DFT results

Compound & Symmetry & Method & Electron effective mass [m0] \\
\hline
N$_2$Sr$_2$Zn & I4/mmm & DFT-PBE & 0.32 \\